{"compound": "TaWMo₄Al₂", "space_group": "R3̄m, no. 166", "method": "PET-MAD-S 1.6 (machine-learned potential)", "shear modulus (Hill average) [GPa]": 76.96, "Young's modulus (Hill average) [GPa]": 204.9, "elastic constant C11 [GPa]": 322.0, "elastic constant C12 [GPa]": 151.1, "elastic constant C13 [GPa]": 134.0, "elastic constant C33 [GPa]": 338.3}
{"compound": "InSb₃STe₅", "space_group": "Cm, no. 8", "method": "PET-OMAD-S+D3(BJ) (machine-learned potential)", "shear modulus (Hill average) [GPa]": 20.79, "Young's modulus (Hill average) [GPa]": 54.66, "Poisson's ratio (Hill average)": 0.314}
{"compound": "Cd₅SeS₂Te₂", "space_group": "Cm, no. 8", "method": "SevenNet-l3i5+D3(BJ) (machine-learned potential)", "shear modulus (Hill average) [GPa]": 12.13, "Young's modulus (Hill average) [GPa]": 33.52, "highest zone-centre vibration of the computed cell [cm⁻¹]": 264.7, "energy of mixing from Cd5S3Te2 and Cd5Se3Te2 in the Imm2 structure [meV/atom]": 0.658, "Poisson's ratio (Hill average)": 0.382, "longitudinal speed of sound in a polycrystal [km/s]": 3.421}
{"compound": "Zr₆AlGaN₂", "space_group": "Amm2, no. 38", "method": "MACE-MPA-0 (machine-learned potential)", "shear modulus (Hill average) [GPa]": 75.68, "Young's modulus (Hill average) [GPa]": 192.5, "highest zone-centre vibration of the computed cell [cm⁻¹]": 434.7, "energy of mixing from Zr3AlN and Zr3GaN in the Cmcm structure [meV/atom]": 1.441, "Poisson's ratio (Hill average)": 0.272, "longitudinal speed of sound in a polycrystal [km/s]": 6.096}
{"compound": "Na₂MgCoF₆", "space_group": "R3, no. 146", "method": "PBEsol", "shear modulus (Hill average) [GPa]": 31.69, "Young's modulus (Hill average) [GPa]": 83.42, "elastic constant C11 [GPa]": 127.9, "elastic constant C12 [GPa]": 63.37, "elastic constant C13 [GPa]": 54.38, "elastic constant C33 [GPa]": 92.94}
{"compound": "Li₂Mg₂BiAs", "space_group": "P4̄m2, no. 115", "method": "LDA", "shear modulus (Hill average) [GPa]": 30.59, "Young's modulus (Hill average) [GPa]": 74.32, "elastic constant C11 [GPa]": 86.47, "elastic constant C12 [GPa]": 17.45}
{"compound": "MgPt₂Ga", "space_group": "P6₃/mmc, no. 194", "method": "PET-OMat-S (machine-learned potential)", "shear modulus (Hill average) [GPa]": 37.70, "Young's modulus (Hill average) [GPa]": 102.8, "elastic constant C11 [GPa]": 190.9, "elastic constant C12 [GPa]": 103.4, "elastic constant C13 [GPa]": 98.89, "elastic constant C33 [GPa]": 158.5}
{"compound": "Ca₂Mg₂Ag₃Au₅In₄", "space_group": "Cm, no. 8", "method": "PET-OMat-S (machine-learned potential)", "shear modulus (Hill average) [GPa]": 15.45, "Young's modulus (Hill average) [GPa]": 42.60, "highest zone-centre vibration of the computed cell [cm⁻¹]": 247.1, "Poisson's ratio (Hill average)": 0.379, "longitudinal speed of sound in a polycrystal [km/s]": 2.899, "transverse speed of sound in a polycrystal [km/s]": 1.281}
{"compound": "BaCuCrAs₂", "space_group": "I4̄m2, no. 119", "method": "PET-OMat-S (machine-learned potential)", "shear modulus (Hill average) [GPa]": 29.21, "Young's modulus (Hill average) [GPa]": 74.15, "elastic constant C11 [GPa]": 104.1, "elastic constant C12 [GPa]": 17.27, "elastic constant C13 [GPa]": 39.81, "elastic constant C33 [GPa]": 80.24}
{"compound": "Fe₆GaSi", "space_group": "P4/mmm, no. 123", "method": "PET-OMat-S (machine-learned potential)", "shear modulus (Hill average) [GPa]": 64.82, "Young's modulus (Hill average) [GPa]": 170.3, "elastic constant C11 [GPa]": 291.0, "elastic constant C12 [GPa]": 28.58, "elastic constant C13 [GPa]": 139.1, "elastic constant C33 [GPa]": 176.1}
{"compound": "Ta₃Ti₂Ru₇", "space_group": "P3̄m1, no. 164", "method": "PET-OMat-S (machine-learned potential)", "shear modulus (Hill average) [GPa]": 41.75, "Young's modulus (Hill average) [GPa]": 118.1, "elastic constant C11 [GPa]": 327.0, "elastic constant C12 [GPa]": 186.7, "elastic constant C13 [GPa]": 178.4, "elastic constant C33 [GPa]": 326.8}
{"compound": "Zn₂STe", "space_group": "I4̄2d, no. 122", "method": "PET-MAD-S 1.6+D3(BJ) (machine-learned potential)", "shear modulus (Hill average) [GPa]": 28.31, "Young's modulus (Hill average) [GPa]": 73.62, "elastic constant C11 [GPa]": 84.96, "elastic constant C12 [GPa]": 49.12, "elastic constant C13 [GPa]": 49.78, "elastic constant C33 [GPa]": 84.87}
{"compound": "Sn₃CSi₁₂", "space_group": "Fmm2, no. 42", "method": "PET-MAD-S 1.6 (machine-learned potential)", "shear modulus (Hill average) [GPa]": 51.13, "Young's modulus (Hill average) [GPa]": 127.1, "highest zone-centre vibration of the computed cell [cm⁻¹]": 640.7, "Poisson's ratio (Hill average)": 0.243, "longitudinal speed of sound in a polycrystal [km/s]": 6.548, "transverse speed of sound in a polycrystal [km/s]": 3.815}
{"compound": "LuAlLa6O2", "space_group": "Pmma", "method": "MACE-MPA-0 (machine-learned potential)", "shear modulus (Hill average) [GPa]": 32.68, "Young's modulus (Hill average) [GPa]": 82.82, "highest zone-centre vibration of the computed cell [cm⁻¹]": 301.9, "Poisson's ratio (Hill average)": 0.267, "longitudinal speed of sound in a polycrystal [km/s]": 3.921, "transverse speed of sound in a polycrystal [km/s]": 2.210}
{"compound": "Ru₅Co₂", "space_group": "R3̄m, no. 166", "method": "PET-OMat-S (machine-learned potential)", "shear modulus (Hill average) [GPa]": 137.3, "Young's modulus (Hill average) [GPa]": 348.1, "elastic constant C11 [GPa]": 484.2, "elastic constant C12 [GPa]": 166.3, "elastic constant C13 [GPa]": 117.4, "elastic constant C33 [GPa]": 479.6}
{"compound": "V₁₂Ga₂NiPd", "space_group": "Fm3̄, no. 202", "method": "MACE-MPA-0 (machine-learned potential)", "shear modulus (Hill average) [GPa]": 51.27, "Young's modulus (Hill average) [GPa]": 135.9, "highest zone-centre vibration of the computed cell [cm⁻¹]": 172.2, "energy of mixing from V6GaNi and V6GaPd in the Pm-3 structure [meV/atom]": -1.355, "Poisson's ratio (Hill average)": 0.326, "longitudinal speed of sound in a polycrystal [km/s]": 5.289}
{"compound": "Sc₃RuGa₂Al₃", "space_group": "P6̄2m, no. 189", "method": "PET-MAD-S 1.6 (machine-learned potential)", "shear modulus (Hill average) [GPa]": 63.84, "Young's modulus (Hill average) [GPa]": 155.6, "elastic constant C11 [GPa]": 167.2, "elastic constant C12 [GPa]": 37.71, "elastic constant C13 [GPa]": 65.96, "elastic constant C33 [GPa]": 158.3}
{"compound": "KRhSeS", "space_group": "C2/m", "method": "PET-OMat-S (machine-learned potential)", "shear modulus (Hill average) [GPa]": 30.60, "Young's modulus (Hill average) [GPa]": 77.77, "highest zone-centre vibration of the computed cell [cm⁻¹]": 293.4, "energy of mixing from KRhSe2 and KRhS2 in the P-3m1 structure [meV/atom]": 11.05, "Poisson's ratio (Hill average)": 0.271, "longitudinal speed of sound in a polycrystal [km/s]": 4.527}
{"compound": "Al3Ga3P5As", "space_group": "P1", "method": "PET-OMAD-S (machine-learned potential)", "shear modulus (Hill average) [GPa]": 42.49, "Young's modulus (Hill average) [GPa]": 107.8, "highest zone-centre vibration of the computed cell [cm⁻¹]": 430.1, "energy of mixing from Ga6P5As and Al6P5As in the C2 structure [meV/atom]": 3.919, "Poisson's ratio (Hill average)": 0.268, "Vickers hardness (empirical estimate) [GPa]": 6.415}
{"compound": "MnGaB", "space_group": "Cmmm, no. 65", "method": "MACE-MPA-0 (machine-learned potential)", "shear modulus (Hill average) [GPa]": 84.80, "Young's modulus (Hill average) [GPa]": 216.0, "Poisson's ratio (Hill average)": 0.274, "longitudinal speed of sound in a polycrystal [km/s]": 6.330, "transverse speed of sound in a polycrystal [km/s]": 3.534, "elastic Debye temperature [K]": 526.0}
{"compound": "BeCdSnSiP₄", "space_group": "I4̄, no. 82", "method": "PET-OMat-S+D3(BJ) (machine-learned potential)", "shear modulus (Hill average) [GPa]": 41.21, "Young's modulus (Hill average) [GPa]": 105.2, "elastic constant C11 [GPa]": 113.2, "elastic constant C12 [GPa]": 57.15, "elastic constant C13 [GPa]": 61.26, "elastic constant C33 [GPa]": 119.7}
{"compound": "AlIn₃AsSb₃", "space_group": "Cm, no. 8", "method": "MACE-MPA-0 (machine-learned potential)", "shear modulus (Hill average) [GPa]": 19.24, "Young's modulus (Hill average) [GPa]": 50.55, "highest zone-centre vibration of the computed cell [cm⁻¹]": 311.5, "energy of mixing from In4AsSb3 and Al4AsSb3 in the I-42m structure [meV/atom]": -2.019, "Poisson's ratio (Hill average)": 0.314, "Vickers hardness (empirical estimate) [GPa]": 2.906}
{"compound": "CaInO₂Cl", "space_group": "C2/m, no. 12", "method": "PBEsol", "shear modulus (Hill average) [GPa]": 20.08, "Young's modulus (Hill average) [GPa]": 53.19, "Poisson's ratio (Hill average)": 0.324, "longitudinal speed of sound in a polycrystal [km/s]": 4.336, "transverse speed of sound in a polycrystal [km/s]": 2.212}
{"compound": "Cd₂Zn₃SeSTe₃", "space_group": "Cm, no. 8", "method": "Stillinger-Weber (force field)", "shear modulus (Hill average) [GPa]": 25.56, "Young's modulus (Hill average) [GPa]": 66.90, "highest zone-centre vibration of the computed cell [cm⁻¹]": 408.6, "energy of mixing from Cd2Zn3S2Te3 and Cd2Zn3Se2Te3 in the R3m structure [meV/atom]": -0.034, "Poisson's ratio (Hill average)": 0.308, "longitudinal speed of sound in a polycrystal [km/s]": 4.078}
{"compound": "Zr₅Te₃S", "space_group": "Cm, no. 8", "method": "PET-OMat-S (machine-learned potential)", "shear modulus (Hill average) [GPa]": 40.47, "Young's modulus (Hill average) [GPa]": 101.4, "highest zone-centre vibration of the computed cell [cm⁻¹]": 277.9, "energy of mixing from Zr5Te4 and Zr5S4 in the I4/m structure [meV/atom]": 12.39, "Poisson's ratio (Hill average)": 0.253, "longitudinal speed of sound in a polycrystal [km/s]": 4.284}
{"compound": "V₃PO₇", "space_group": "R3m, no. 160", "method": "PBEsol", "shear modulus (Hill average) [GPa]": 41.86, "Young's modulus (Hill average) [GPa]": 115.5, "elastic constant C11 [GPa]": 187.4, "elastic constant C12 [GPa]": 135.3, "elastic constant C13 [GPa]": 143.8, "elastic constant C33 [GPa]": 245.1}
{"compound": "HfPt₂Cu", "space_group": "Pmmn, no. 59", "method": "MACE-MPA-0 (machine-learned potential)", "shear modulus (Hill average) [GPa]": 67.23, "Young's modulus (Hill average) [GPa]": 180.8, "Poisson's ratio (Hill average)": 0.344, "longitudinal speed of sound in a polycrystal [km/s]": 4.124, "transverse speed of sound in a polycrystal [km/s]": 2.009, "elastic Debye temperature [K]": 268.0}
{"compound": "TiNb₂Ru₃", "space_group": "P4/mmm, no. 123", "method": "PET-MAD-S 1.6 (machine-learned potential)", "shear modulus (Hill average) [GPa]": 63.68, "Young's modulus (Hill average) [GPa]": 170.7, "elastic constant C11 [GPa]": 272.0, "elastic constant C12 [GPa]": 113.9, "elastic constant C13 [GPa]": 144.0, "elastic constant C33 [GPa]": 260.1}
{"compound": "Yb4H4BrCl3", "space_group": "I4mm", "method": "r2SCAN", "shear modulus (Hill average) [GPa]": 20.71, "Young's modulus (Hill average) [GPa]": 50.23, "energy of mixing from YbHCl and YbHBr in the P4/nmm structure [meV/atom]": 7.589, "Poisson's ratio (Hill average)": 0.213, "longitudinal speed of sound in a polycrystal [km/s]": 2.830, "transverse speed of sound in a polycrystal [km/s]": 1.709}
{"compound": "Pb₂CdS₂Se", "space_group": "P1, no. 1", "method": "MACE-MPA-0 (machine-learned potential)", "shear modulus (Hill average) [GPa]": 13.02, "Young's modulus (Hill average) [GPa]": 32.84, "Poisson's ratio (Hill average)": 0.261, "longitudinal speed of sound in a polycrystal [km/s]": 2.457, "transverse speed of sound in a polycrystal [km/s]": 1.397, "elastic Debye temperature [K]": 152.6}
{"compound": "Sc₃BiTe₂", "space_group": "I4/mmm, no. 139", "method": "PET-OMAD-S (machine-learned potential)", "shear modulus (Hill average) [GPa]": 36.58, "Young's modulus (Hill average) [GPa]": 93.65, "elastic constant C11 [GPa]": 115.1, "elastic constant C12 [GPa]": 76.38, "elastic constant C13 [GPa]": 19.69, "elastic constant C33 [GPa]": 176.6}
{"compound": "Zn5Te2SSe2", "space_group": "P1", "method": "PET-MAD-S 1.6 (machine-learned potential)", "shear modulus (Hill average) [GPa]": 27.98, "Young's modulus (Hill average) [GPa]": 72.00, "highest zone-centre vibration of the computed cell [cm⁻¹]": 285.2, "energy of mixing from Zn5S3Se2 and Zn5Te3Se2 in the C2 structure [meV/atom]": 13.86, "Poisson's ratio (Hill average)": 0.287, "longitudinal speed of sound in a polycrystal [km/s]": 4.202}